Computed values

* Ti6AlSiC4 (P-6m2), neutral H interstitial, 48-atom cell: PBEsol density of states within about 0.4 eV of the Fermi level 0.307 states/eV per atom